Simulation summary

Calculations on IrLi$_{2}$Si$_{3}$(10$\bar{1}$0) in P6$_{3}$/mmc (slab thickness = 8.6 Å) with MACE-MPA-0 (machine-learned potential) yield a surface energy per unit area of 0.71 J/m².
With HSEsol, we obtain for the (10-10) surface of Fe6SiGe2 in P-62m (16.7 Å film) (remark: doubtful: it includes the strain energy of another functional's geometry) a surface energy per unit area of 1.54 J/m².
With r²SCAN, we obtain for Pt$_{2}$Ru(001) in I4/mmm (slab thickness = 17.5 Å) a surface energy per unit area of 1.77 J/m².
With HSE, we obtain for the (100) surface of YCoRuGe2 in I-4m2 (10.1 Å film) (remark: doubtful: it includes the strain energy of another functional's geometry) a surface energy per unit area of 2.09 J/m².
Calculations on the (11-20) surface of Ru3Ir2Ni in P3m1 (8.1 Å film) with r²SCAN yield a surface energy per unit area of 3.27 J/m².
Calculations on CGa$_{2}$Mn$_{2}$Sc$_{2}$(100) in C2/m (slab thickness = 8.7 Å) with GGA-PBEsol (remark: doubtful) yield a surface energy per unit area of 2.24 J/m².
With PET-OMat-S (machine-learned potential), we obtain for the (100) surface of PtPd2Ag6 in C2/m (8.4 Å film) a surface energy per unit area of 1.10 J/m².
With r²SCAN, we obtain for the (100) surface of beta-BiFeO3 in Pnma (5.5 Å film) (remark: not the ground state) a surface energy per unit area of 0.61 J/m².
Calculations on the (001) surface of ScTaO4 in P21 (5.1 Å film) with GGA-PBEsol yield a surface energy per unit area of 1.75 J/m².
Calculations on NaPSe$_{3}$(100) in P$\bar{1}$ (slab thickness = 11.8 Å) with HSE yield a surface energy per unit area of 0.09 J/m².
Calculations on AlPSZn(11$\bar{2}$0) in R3m (slab thickness = 13.4 Å) with r²SCAN yield a surface energy per unit area of 0.79 J/m².
Calculations on HgMgS$_{2}$(100) in Pna2$_{1}$ (slab thickness = 7.1 Å) with vdW-DF2 (remark: doubtful: it includes the strain energy of another functional's geometry) yield a surface energy per unit area of 0.49 J/m².
Calculations on Cd$_{4}$Te$_{5}$Zn(100) in I$\bar{4}$ (slab thickness = 15.2 Å) with GGA-PBEsol yield a surface energy per unit area of 0.51 J/m².
Calculations on NbTa$_{8}$(110) in I4/mmm (slab thickness = 13.9 Å) with MACE-MPA-0 (machine-learned potential) yield a surface energy per unit area of 2.24 J/m².
With MACE-MPA-0 (machine-learned potential), we obtain for MgSc$_{4}$Y$_{5}$(110) in P4/mmm (slab thickness = 4.9 Å) a surface energy per unit area of 0.84 J/m².
Calculations on Cu$_{2}$F$_{8}$Zr(101) in I422 (slab thickness = 14.1 Å) with HSE yield a surface energy per unit area of 0.42 J/m².
Calculations on As$_{2}$Ga$_{5}$P$_{2}$Sb(100) in C2 (slab thickness = 4.5 Å) with PBEsol+D3(BJ) (remark: doubtful: it includes the strain energy of another functional's geometry) yield a surface energy per unit area of 1.42 J/m².
With GGA-PBEsol, we obtain for Fe$_{3}$Si(0001) in P6$_{3}$/mmc (slab thickness = 8.1 Å) a surface energy per unit area of 2.22 J/m².
Calculations on Cu$_{2}$SnZr(10$\bar{1}$0) in P6$_{3}$/mmc (slab thickness = 7.4 Å) with MACE-MPA-0 (machine-learned potential) yield a surface energy per unit area of 1.43 J/m².
Calculations on the (10-10) surface of hR24-WB3 in R-3m (6.0 Å film) with r²SCAN yield a surface energy per unit area of 3.68 J/m².
With rev-vdW-DF2, we obtain for Ge$_{2}$IrLa(001) in Cmcm (slab thickness = 8.7 Å) (remark: doubtful: it includes the strain energy of another functional's geometry) a surface energy per unit area of 1.21 J/m².
Calculations on AgAl$_{2}$Au$_{2}$Ca(11$\bar{2}$0) in P$\bar{3}$m1 (slab thickness = 6.6 Å) with GGA-PBEsol yield a surface energy per unit area of 1.16 J/m².
With SevenNet-l3i5 (machine-learned potential), we obtain for Pd$_{3}$Ta(10$\bar{1}$1) in P6$_{3}$/mmc (slab thickness = 13.2 Å) a surface energy per unit area of 1.45 J/m².
With r2SCAN+D3(BJ), we obtain for NSc$_{2}$Zn(001) in Cmcm (slab thickness = 6.6 Å) a surface energy per unit area of 1.76 J/m².